Calculated properties

Task: estimate the r2SCAN meta-GGA result for MnCo2Pt9 (P4/mmm).
Answer: orbital-resolved DOS at EF for Mn 3d (eV⁻¹ per Mn atom) 0.22, orbital-resolved DOS at EF for Co 3d (eV⁻¹ per Co atom) 0.55 and orbital-resolved DOS at EF for Pt 5d (eV⁻¹ per Pt atom) 0.81

Task: estimate the r2SCAN meta-GGA result for Ti3NbGa2N2 (P3m1).
Answer: V/N 13.2 Å³/atom